Computed values

Task: estimate the r2SCAN+rVV10 result for a slab model of the tetragonal Hf0.5Zr0.5O2 (110) surface (P42/nmc, free-standing, 6 cation layers) (indexed using lattice parameters 3.6, 3.6 and 5.2 Å, Hf planes alternating with Zr planes, 2 exchange(s) of type O → 2 F per 26 Å² on each of the two surfaces) (remark: not checked against measurements; it may have no barrier to the lower form; only metastable).
Answer: surface stress σ_s parallel to the 5.06 Å side of the cell (+ tensile, − compressive) 0.50 N/m, surface stress perpendicular to the 5.06 Å cell edge (tensile positive) -1.42 N/m and absolute in-plane shear surface stress parallel to the 5.06 Å cell edge 0.01 N/m

Task: estimate the r2SCAN+rVV10 result for a freestanding ZrO2 membrane with (001) faces and 3 cation layers, derived from the polar oIII polymorph (Pca2_1) (polarization along c, 1 OH⁻ adsorbed on the positive surface and 1 H⁺ on the negative surface per 27 Å² cell) (remark: not checked against measurements).
Answer: surface stress σ_s parallel to the 5.06 Å side of the cell (+ tensile, − compressive) 1.68 N/m, surface stress perpendicular to the 5.06 Å cell edge (tensile positive) -0.56 N/m and absolute in-plane shear surface stress parallel to the 5.06 Å cell edge 1.51 N/m